DFT results

the reaction Hf(N(CH3)2)Cp(NH)* + H* → HfCp(NH)* + HN(CH3)2* on Hf/N-terminated HfN(100) was studied in r²SCAN+rVV10//rev-vdW-DF2 (remark: the same calculation in rev-vdW-DF2 missed its lab check; a lower minimum lies just before the saddle), where its activation barrier with respect to the separately adsorbed reactants equals 2.15 eV.
Within RPBE//rev-vdW-DF2, the reaction Rh(EtCp)(chd)* + O* → Rh(chd)* + cyclo[C(CH2CH3)(O)CHCHCHCH]* on Rh(111) precovered with 7.6 O per nm² (1.57 nm² cell, chd: 1,3-cyclohexadiene) (remark: the layer rearranges into a lower form than its reference; includes a transfer of charge that depends on the cell, and is probably overstated; the layer has a lower arrangement that the search missed; the layer rearranges into a higher form than its reference, and a lower one may exist; the search may have missed a lower arrangement of the layer; the path may rise further; only an estimate, as no saddle converged) is found to have an activation barrier with respect to the separately adsorbed reactants of 3.36 eV.
the surface step MoBr4* + H* → MoBr3* + HBr* on the Mo/Si-terminated (110) surface of tetragonal MoSi2 was studied in optB88-vdW//rev-vdW-DF2 (remark: the same calculation in rev-vdW-DF2 missed its lab check; the saddle is only one stage's, and another may be higher; DFT didn't follow the whole path; the saddle is mainly another motion than the bond's breaking), where its activation barrier with respect to the separately adsorbed reactants equals 2.01 eV.
Within rev-vdW-DF2, the step HF* + O* → OH* + F* on the (111) facet of Pt (remark: this method missed its lab check; the top lies below the separated reactants or products) is found to have an activation barrier with respect to the separately adsorbed reactants of 0.30 eV.
Within r²SCAN+rVV10//rev-vdW-DF2, the reaction TiCl2* + H* → TiCl* + HCl* on Si/Ti-terminated Ti5Si3(0001) (remark: the same calculation in rev-vdW-DF2 missed its lab check; run without spin, with rev-vdW-DF2's change with spin added; the program warned about an electronic state; the path's real top is probably higher; probably too high; only an estimate, as no saddle converged) is found to have an activation barrier with respect to the separately adsorbed reactants of 3.90 eV.
Within optB88-vdW//rev-vdW-DF2, the reaction Ni(tmeda)Cl2* + Al(CH3)3* → Ni(tmeda)Cl* + Al(CH3)3Cl* on Al-terminated NiAl(100) (tmeda: tetramethylethylenediamine) (remark: the same calculation in rev-vdW-DF2 missed its lab check; the barrier may be far too high, as the path may not begin at the reactant's lowest pose; only an estimate, as no saddle converged) is found to have an activation barrier with respect to the separately adsorbed reactants of 0.29 eV.
Ti(CH3)Cl3* + SiI3* → Ti(CH3)Cl2* + SiClI3* on the Si-terminated C49-TiSi2(021) surface, Miller indices referred to axes a < c < b was studied in rev-vdW-DF2 (remark: this method missed its lab check; an adsorbed state has a lower form, perhaps behind a barrier; the surface itself rearranges; an adsorbate has partly split; DFT didn't follow the whole path), where its activation barrier with respect to the separately adsorbed reactants equals 0.69 eV.
the reaction Cu(Cp)* + H* → Cu* + CpH* on Al/Cu-terminated θ-CuAl2(101) was studied in optB88-vdW//rev-vdW-DF2 (remark: the same calculation in rev-vdW-DF2 missed its lab check; the saddle is only one stage's, and another may be higher; DFT didn't follow the whole path), where its activation barrier with respect to the separately adsorbed reactants equals 0.97 eV.
the surface reaction of acac ligands with adsorbed H2O to adsorbed Hacac and OH on Cu(111) (Hacac: acetylacetone (enol), acac: acetylacetonate) was studied in RPBE//rev-vdW-DF2 (remark: a lower minimum lies just before the saddle), where its activation barrier with respect to the separately adsorbed reactants equals 0.20 eV.
the reaction NH3* + O* → NH2* + OH* on Ir(111) precovered with 9.7 O per nm² (1.03 nm² cell) was studied in RPBE//rev-vdW-DF2 (remark: the layer rearranges into a higher form than its reference, and a lower one may exist; the search may have missed a lower arrangement of the layer), where its activation barrier with respect to the separately adsorbed reactants equals 0.59 eV, its reverse Ea relative to isolated adsorbed products equals 0.04 eV and its TS energy shift, covered minus clean surface, gas-referenced equals 1.11 eV.
the surface step Ti(CH3)Cl3* + Al* → Ti(CH3)Cl2* + AlCl* on the Al-terminated Al3Ti(110) surface carrying 17.1 preadsorbed Al per nm² (simulation cell of 1.4 nm² in the surface plane) was studied in RPBE//rev-vdW-DF2 (remark: the surface itself rearranges; the layer rearranges into a higher form than its reference, and a lower one may exist; the program warned about an electronic state; the barrier may be too low, as DFT didn't follow the whole path; DFT didn't follow the whole path; the top lies below the separated reactants or products), where its activation barrier with respect to the separately adsorbed reactants equals -0.11 eV.
Within rev-vdW-DF2, the elementary step MoCl4* + Al* ⟶ MoCl3* + AlCl* on Al-precovered Mo(110) at 14.3 Al per nm² (simulation cell of 1.12 nm² in the surface plane) (remark: this method missed its lab check on clean surfaces' barriers; it may split as it lands; the barrier may be too low, as DFT didn't follow the whole path) is found to have an activation barrier with respect to the separately adsorbed reactants of 0.69 eV.
Within optB88-vdW//rev-vdW-DF2, the reaction Al(CH3CH(CH2)CH3)* + H* → Al* + CH3CH(CH3)CH3* on Al-terminated D023-ZrAl3(110) (remark: the same calculation in rev-vdW-DF2 missed its lab check) is found to have an activation barrier with respect to the separately adsorbed reactants of 1.88 eV.
the reaction H2* + Cl* → HCl* + H* on Si-terminated Mo3Si(110) precovered with 8.9 Cl per nm² (simulation cell of 1.35 nm² in the surface plane) was studied in r²SCAN+rVV10//rev-vdW-DF2 (remark: the same calculation in rev-vdW-DF2 missed its lab check on clean surfaces' barriers; the layer rearranges into a higher form than its reference, and a lower one may exist; the barrier may be too low, as DFT didn't follow the whole path), where its activation barrier with respect to the separately adsorbed reactants equals 0.87 eV and its reverse Ea relative to isolated adsorbed products equals 1.60 eV.
the reaction Ni(iPr-amd)* + H* → Ni* + HiPr-amd* on Al-terminated Ni2Al3(10-11) (HiPr-amd: N,N'-diisopropylacetamidine, iPr-amd: N,N'-diisopropylacetamidinate) was studied in rev-vdW-DF2 (remark: this method missed its lab check), where its activation barrier with respect to the separately adsorbed reactants equals 1.74 eV.
Within rev-vdW-DF2, the reaction RuHF4* + H* → RuF4* + H2* on Al/Ru-terminated RuAl(110) (remark: this method missed its lab check; only an estimate, as no saddle converged) is found to have an activation barrier with respect to the separately adsorbed reactants of 1.31 eV.
Within optB88-vdW//rev-vdW-DF2, the surface step MoH2* + H* ⟶ MoH* + H2* on Mo5Si3(110) terminated by Si (remark: the same calculation in rev-vdW-DF2 missed its lab check; a much lower path may exist) is found to have an activation barrier with respect to the separately adsorbed reactants of 1.95 eV.
Within RPBE//rev-vdW-DF2, the AlI2* + CuI* → AlI3* + Cu* step on the (001) facet of the η2 phase of CuAl with Al/Cu termination, Miller indices referred to axes b < c < a (remark: a lower path, on which other bonds change too, may exist) is found to have an activation barrier with respect to the separately adsorbed reactants of 0.87 eV.
Within optB88-vdW//rev-vdW-DF2, the reaction Si2H6* + F* → SiH3SiH2* + HF* on Ru/Si-terminated CsCl-type RuSi(110) precovered with 12.3 F per nm² (0.97 nm² cell) (remark: the same calculation in rev-vdW-DF2 missed its lab check on clean surfaces' barriers; the surface itself rearranges; the layer rearranges into a lower form than its reference; an adsorbed state may be short-lived; it may split as it lands; the layer has a lower arrangement that the search missed; may include a further rebuilding of the surface; only an estimate, as no saddle converged) is found to have an activation barrier with respect to the separately adsorbed reactants of 1.52 eV.
the surface reaction HfBr4(ads) + H(ads) → HfBr3(ads) + HBr(ads) on Si-terminated HfSi(210) (lattice parameters b < c < a) was studied in optB88-vdW//rev-vdW-DF2 (remark: the same calculation in rev-vdW-DF2 missed its lab check; the saddle is only one stage's, and another may be higher; DFT didn't follow the whole path), where its activation barrier with respect to the separately adsorbed reactants equals 2.00 eV.
the elementary step N2H4* + Cl* ⟶ NH2NH* + HCl* on Cl-precovered Ru(0001) at 5.9 Cl per nm² (simulation cell of 1.02 nm² in the surface plane) was studied in rev-vdW-DF2 (remark: this method missed its lab check on clean surfaces' barriers), where its activation barrier with respect to the separately adsorbed reactants equals 1.80 eV and its reverse Ea relative to isolated adsorbed products equals 0.84 eV.
NH3* + F* → NH2* + HF* at the Si-terminated (021) facet of ZrSi2, Miller indices referred to axes c < a < b was studied in optB88-vdW//rev-vdW-DF2 (remark: the same calculation in rev-vdW-DF2 missed its lab check), where its activation barrier with respect to the separately adsorbed reactants equals 1.07 eV.
the reaction Ti(N(CH3)2)3(Cp)* + H* → Ti(N(CH3)2)2(Cp)* + HN(CH3)2* on Si-terminated TiSi(210) (axes b < c < a) was studied in optB88-vdW//rev-vdW-DF2 (remark: the same calculation in rev-vdW-DF2 missed its lab check; only an estimate, as no saddle converged; further bonds break past the saddle), where its activation barrier with respect to the separately adsorbed reactants equals 1.42 eV.